Ti2HgBr4 (010) surface (space group C2/m), slab thickness = 3.4 Å by HISS → theoretical direct gap E_g,dir 2.090 eV
AuGaSe2 (101) surface (space group P4_2/m), slab thickness = 4.4 Å by EV93 → theoretical direct gap E_g,dir 2.137 eV
SrAu2SnSe4 (space group I222) by r2SCAN → theoretical direct gap E_g,dir 1.275 eV
MgCuP (110) surface (space group F-43m), slab thickness = 6.1 Å by N12-SX → theoretical direct gap E_g,dir 0.957 eV
In2GaAlTe4 (100) surface (space group I-42m), slab thickness = 16.6 Å by PBEsol (remark: doubtful: the cells may differ in a second way, such as a distortion that only some of them made, so their differences needn't come from the stated change) → theoretical direct gap E_g,dir 0.353 eV
Sc2Se3 (001) surface (space group Fddd), slab thickness = 5.7 Å by HSE06 → theoretical direct gap E_g,dir 2.167 eV; vs experimental value: bulk Sc2Se3 (Fddd): band gap = 2.13 eV
Si3Ge2Sn (space group I-4m2), (100) surface, 4.0 Å film, hydrogen-capped by HISS → theoretical direct gap E_g,dir 2.372 eV
Pb4SnSe2Te3 (space group Cm) by r2SCAN+rVV10 → theoretical direct gap E_g,dir 0.723 eV
LiAlO2 (space group I41/amd), (110) surface, 6.9 Å film by PBEsol → theoretical direct gap E_g,dir 3.459 eV
TlInF3 (010) surface (space group C2/m), slab thickness = 4.4 Å by PBEsol → theoretical direct gap E_g,dir 3.265 eV
K2PbSeTe (010) surface (space group P2_1/m), slab thickness = 11.3 Å by PBEsol+D3 → theoretical direct gap E_g,dir 1.434 eV
NaO (space group Immm), (010) surface, 19.4 Å film by TASK (remark: doubtful: the result may have an error that comes from the set-up or the analysis) → theoretical direct gap E_g,dir 3.316 eV
ThCuAsO (space group P4/nmm), (100) surface, 3.9 Å film by N12-SX → theoretical direct gap E_g,dir 0.360 eV
Fr2PoCl4Br2 (space group I4/mmm) by HSE12 → theoretical direct gap E_g,dir 4.393 eV, directional harmonic mean hole mass ⟨1/m_h*⟩⁻¹ 1.759 m0
CdHgZnSe3 (010) surface (space group Cm), slab thickness = 10.5 Å by HSE06 → theoretical direct gap E_g,dir 1.821 eV
Cd2ZnS2Te (100) surface (space group Imm2), slab thickness = 4.1 Å by HSE06 → theoretical direct gap E_g,dir 2.781 eV